Calculated properties

crystal & symmetry & functional & remark & result \\
\hline
Mn2SBr2 & P-3m1 & r2SCAN+rVV10 & - & site magnetic moment (max.) 4.39 Bohr magnetons; saturation magnetic polarisation Js 0.00 T; energy advantage of parallel spin alignment over the best alternative arrangement -56.4 meV per magnetic atom \\
MnHfN2 & P2/c & r2SCAN meta-GGA & - & site magnetic moment (max.) 4.08 Bohr magnetons; saturation magnetic polarisation Js 0.00 T; energy advantage of parallel spin alignment over the best alternative arrangement -87 meV per magnetic atom \\
IrV2O5 & Pm & r2SCAN+U & the magnetic order is undecided & site magnetic moment (max.) 0.87 Bohr magnetons; saturation magnetic polarisation Js 0.29 T; absolute DOS spin polarization at EF 3 %; energy advantage of parallel spin alignment over the best alternative arrangement 0.0 meV per magnetic atom \\
CuNi2CrO6 & P21/m & r2SCAN+U & - & site magnetic moment (max.) 1.66 Bohr magnetons; saturation magnetic polarisation Js 0.06 T; absolute DOS spin polarization at EF 99 %; energy advantage of parallel spin alignment over the best alternative arrangement -71 meV per magnetic atom \\
Mn2Be & I4/mcm & r2SCAN meta-GGA & - & site magnetic moment (max.) 3.15 Bohr magnetons; saturation magnetic polarisation Js 0.00 T; absolute DOS spin polarization at EF 0.00 %; energy advantage of parallel spin alignment over the best alternative arrangement -240.9 meV per magnetic atom \\
NiFeSe4 & P2/m & r2SCAN meta-GGA & - & site magnetic moment (max.) 1.13 Bohr magnetons; saturation magnetic polarisation Js 0.00 T; energy advantage of parallel spin alignment over the best alternative arrangement -90 meV per magnetic atom \\
Gd2SnO5 & R3m & r2SCAN+rVV10 & the magnetic order is undecided & site magnetic moment (max.) 6.85 Bohr magnetons; saturation magnetic polarisation Js 0.00 T; energy advantage of parallel spin alignment over the best alternative arrangement -3 meV per magnetic atom \\
Mn2WO7 & P21/c & r2SCAN+U+rVV10 & - & site magnetic moment (max.) 2.51 Bohr magnetons; saturation magnetic polarisation Js 0.00 T; energy advantage of parallel spin alignment over the best alternative arrangement -18 meV per magnetic atom \\
MnVO3 & Cmcm & r2SCAN+U & - & site magnetic moment (max.) 4.01 Bohr magnetons; saturation magnetic polarisation Js 0.94 T; energy advantage of parallel spin alignment over the best alternative arrangement 4 meV per magnetic atom \\
NiRuTaO6 & Pmn21 & r2SCAN+U & - & site magnetic moment (max.) 1.69 Bohr magnetons; saturation magnetic polarisation Js 0.00 T \\
LiMnF4 & C2/m & r2SCAN+U & the magnetic order is undecided & site magnetic moment (max.) 3.27 Bohr magnetons; saturation magnetic polarisation Js 0.72 T; energy advantage of parallel spin alignment over the best alternative arrangement 0.0 meV per magnetic atom \\
Ca2NiCoN2 & P42/mnm & DFT (PBEsol) & the magnetic order is undecided & site magnetic moment (max.) 0.33 Bohr magnetons; saturation magnetic polarisation Js 0.04 T; absolute DOS spin polarization at EF 18 %; energy advantage of parallel spin alignment over the best alternative arrangement 1 meV per magnetic atom \\